First-principles data

LAK with a full core hole on r2SCAN geometries predicts that an O atom (neighbours Ga at 1.90 Å (which has 5 O), In at 2.05 Å (6 O), In at 2.07 Å (6 O)) in amorphous multicomponent oxide with In, Ga and Zn cations in a mole ratio of 2:1:1 (defect-free, quenched sample 8, 1 eV broadening, energy scale calibrated to ZnO's measured peak) (remark: such values missed their lab check; a learned potential made the glass) has an onset of the O K-edge absorption (where the cross-section reaches 0.25 Mb) of 531.89 eV, a centroid of the O K-edge absorption (over 528 to 548 eV) of 538.74 eV, a peak energy of the O K-edge absorption (1st of 2 peaks) of 533.8 eV and a peak energy of the O K-edge absorption (2nd of 2 peaks) of 538.0 eV.